DFT-LDA run on TaNb5S6 in P-31m, +3% biaxial strain in the (0001) plane finished: DOS near EF (about ±0.4 eV) = 0.617 states/eV per atom, ⟨σ∥⟩ (tension positive) = 8.710 GPa
DFT-LDA run on titanium ditelluride in Fd-3m, cubic finished: DOS near EF (about ±0.4 eV) = 0.508 states/eV per atom